Calculated properties

InGaZnO4 in P2/m, S_O defect, cation-ordered model, O sublattice site surrounded by 2 Ga + 2 Zn at 2.03 Å on average, spin moment 1 μB at charge +1 and 0 μB at charge 0, higher-energy local minimum at charge 0; DD-r²SCAN (remark: one charge is never the lowest (negative U); such values missed their lab check); structural relaxation energy of the q = +1 state from the atomic positions of the q = 0 state: 0.72 eV; Huang–Rhys factor S for relaxation in charge state +1 from the geometry of charge state 0: 22; ħω_eff, charge state q = +1, along the +1/0 configuration coordinate: 25 meV; structural relaxation energy of the q = 0 state from the atomic positions of the q = +1 state: 0.85 eV; Huang–Rhys factor S for relaxation in charge state 0 from the geometry of charge state +1: 26; ħω_eff, charge state q = 0, along the +1/0 configuration coordinate: 27 meV
monoclinic HfO2 in P2_1/c, S_O defect, 3-coordinate O site, mean O–Hf bond length 2.08 Å, spin-only moments 0 μB (charge +8) and 1 μB (charge +7); DD-r²SCAN (remark: it has rearranged away from the named sites; the same atoms are lower as another defect; one charge is never the lowest (negative U); an unsure charge correction; such values missed their lab check); structural relaxation energy of the q = +8 state from the atomic positions of the q = +7 state: 3.24 eV; structural relaxation energy of the q = +7 state from the atomic positions of the q = +8 state: 2.74 eV
β-Si3N4, Re_Si defect, spin magnetic moments of 1 and 2 μB in charge states +2 and +1, respectively; r²SCAN (remark: such values missed their lab check); structural relaxation energy of the q = +2 state from the atomic positions of the q = +1 state: 0.69 eV; Huang–Rhys factor S for relaxation in charge state +2 from the geometry of charge state +1: 16; ħω_eff, charge state q = +2, along the +2/+1 configuration coordinate: 33 meV; structural relaxation energy of the q = +1 state from the atomic positions of the q = +2 state: 0.72 eV; Huang–Rhys factor S for relaxation in charge state +1 from the geometry of charge state +2: 16; ħω_eff, charge state q = +1, along the +2/+1 configuration coordinate: 35 meV
diamond cubic Si in Fd-3m, Hf_i defect, spin magnetic moments of 3 and 2 μB in charge states +1 and 0, respectively; r²SCAN (remark: the spin is unsure; such values missed their lab check); structural relaxation energy of the q = +1 state from the atomic positions of the q = 0 state: 0.05 eV; Huang–Rhys factor S for relaxation in charge state +1 from the geometry of charge state 0: 1.7; ħω_eff, charge state q = +1, along the +1/0 configuration coordinate: 28 meV; structural relaxation energy of the q = 0 state from the atomic positions of the q = +1 state: 0.04 eV; Huang–Rhys factor S for relaxation in charge state 0 from the geometry of charge state +1: 1.6; ħω_eff, charge state q = 0, along the +1/0 configuration coordinate: 27 meV